{"formula": "SiOCH, modeled as methylated amorphous SiO₂ with 2.8 Si-CH₃ and 1.4 OH per nm²", "case": "tricarbonyl(trimethylenemethane)ruthenium adsorbed on a full inhibitor layer of (dimethylamino)trimethylsilane (bound by SiMe3(NMe2) + H* → SiC3H9* + C2H7N; 0.7 per nm²), 1.45 nm² supercell, gas pressure 10 Pa", "xc": "transition-state theory on optB88-vdW//r2SCAN+rVV10", "remark": "not checked against measurements; one patch of a glass that a learned potential made; the slab may have a lower form; with estimated vibrations", "log10 of the equilibrium fractional coverage by the intact molecule, ignoring reactions (250 °C)": -7.4}
{"formula": "W (110), bare", "case": "(cyclopentadienyl)trimethoxohafnium adsorbed, 1.13 nm² supercell, gas pressure 10 Pa", "xc": "transition-state theory on rev-vdW-DF2//r2SCAN+rVV10", "remark": "this method missed its lab check on desorption", "log10 of the equilibrium fractional coverage by the intact molecule, ignoring reactions (250 °C)": 0.0}
{"formula": "bare Ru(0001)", "case": "methoxo(methyl)bis(methylcyclopentadienyl)hafnium adsorbed on a full inhibitor layer of butylphosphonic acid (bound by BuPO3H2 → PC4H10O3* + ½ H2; 5.7 per nm²), less one molecule per cell,, 1.57 nm² cell, gas at 10 Pa", "xc": "transition-state theory on optB88-vdW//r2SCAN+rVV10", "remark": "not checked against measurements; the reference layer relaxed to a lower form; with estimated vibrations", "log10 of the equilibrium fractional coverage by the intact molecule, ignoring reactions (250 °C)": -5.3}
{"formula": "amorphous Si₃N₄, surface groups: 4.3 NH₂/nm² + 4.3 NH/nm²", "case": "tetrakis(dimethylamido)hafnium adsorbed on a full inhibitor layer of hexafluoroacetylacetone (enol) (bound by Hhfac + NH2* → C5HO2F6* + NH3; 1.7 per nm²), 1.16 nm² supercell, gas pressure 10 Pa", "xc": "transition-state theory on optB88-vdW//r2SCAN+rVV10", "remark": "not checked against measurements; one patch of a glass that a learned potential made; the slab has a lower form; with estimated vibrations", "log10 of the equilibrium fractional coverage by the intact molecule, ignoring reactions (250 °C)": -6.6}